Computed values

r2SCAN+rVV10 gives P-3m1 Ge2As2Te5(0001) on Pca21 HfO2(100) a work of separation of 0.376 J/m², a shortest distance across of 3.08 Å and an interface dipole of -0.463 eV.